DFT results

doped Al3InP4 (3e16 cm⁻³, 0.65 µm thick) by VASP (mBJ) => V_BR 48.2 V, electron threshold energy for impact ionization 3.56 eV, electron v_d at breakdown 0.626 10⁷ cm/s
20 µm, 4 × 10¹⁵ cm⁻³ doped 4H-Al3GaN4 epilayer by Quantum ESPRESSO (PBE) => V_BR 6090 V, log₁₀ J_tun at breakdown -5.23 A/cm², field at which an electron creates 10⁴ electron–hole pairs per centimetre travelled 5.72 MV/cm, hole ionization threshold 4.21 eV
20-µm-thick diamond-cubic carbon drift layer doped at 2×10¹⁵ cm⁻³ by VASP (PBE) => V_BR 3530 V, peak electric field at breakdown 2.39 MV/cm, hole ionization threshold 6.28 eV
AlGaAs2 region 1.6 µm thick with a doping level of 1 × 10¹⁵ cm⁻³ by VASP (PBE) => V_BR 49.6 V, log₁₀ J_tun at breakdown -10.1 A/cm², electron threshold energy for impact ionization 2.54 eV